DFT results

Pt₄NiCu₅ in C2/m by SevenNet-l3i5 (machine-learned potential) → lowest optical phonon at the zone centre (negative if imaginary) 58.61 cm⁻¹
Ag₂Sn₃Se₈ in C2/m by DFT-PBEsol → lowest optical phonon at the zone centre (negative if imaginary) 37.05 cm⁻¹
Sc₃Ir₂Co in Cmmm by DFT-PBEsol → lowest optical phonon at the zone centre (negative if imaginary) 96.26 cm⁻¹
BaMgSnAs₂ in Cmc2₁ by PET-OMat-S (machine-learned potential) → lowest optical phonon at the zone centre (negative if imaginary) 47.13 cm⁻¹
In₂B₂PAs₃ in Cm by PET-OMat-S (machine-learned potential) → lowest optical phonon at the zone centre (negative if imaginary) 36.10 cm⁻¹
Nb3W2Mo2 in R-3m by PET-OMAD-S (machine-learned potential) → lowest optical phonon at the zone centre (negative if imaginary) 123.0 cm⁻¹
In₂GaP₂Sb in I-4m2 by PET-MAD-S 1.6+D3(BJ) (machine-learned potential) → lowest optical phonon at the zone centre (negative if imaginary) 43.60 cm⁻¹
Y₂ScRh₃ in P4/mmm by DFT-PBEsol → lowest optical phonon at the zone centre (negative if imaginary) 73.94 cm⁻¹
MgTiZn in P4/nmm by DFT-PBEsol → lowest optical phonon at the zone centre (negative if imaginary) 104.1 cm⁻¹
Sr₃YZn₄ in P4/mmm by PET-MAD-S 1.6 (machine-learned potential) → lowest optical phonon at the zone centre (negative if imaginary) 44.41 cm⁻¹
Nb2Co3Sn in P63/mmc by DFT-PBEsol → lowest optical phonon at the zone centre (negative if imaginary) 48.88 cm⁻¹
Y3RhNi in P21/m by DFT-PBEsol → lowest optical phonon at the zone centre (negative if imaginary) 65.17 cm⁻¹
V3Ni2 in I4/mmm by MEAM (force field) → lowest optical phonon at the zone centre (negative if imaginary) 88.02 cm⁻¹
Ni6SnTeSe in I4mm by MACE-MPA-0 (machine-learned potential) → lowest optical phonon at the zone centre (negative if imaginary) 65.01 cm⁻¹
InGeS₃ in C2/m by MACE-MPA-0+D3(BJ) (machine-learned potential) → lowest optical phonon at the zone centre (negative if imaginary) 24.71 cm⁻¹
Li2TeI6 in R-3 by PET-MAD-S 1.6+D3(BJ) (machine-learned potential) → lowest optical phonon at the zone centre (negative if imaginary) 54.26 cm⁻¹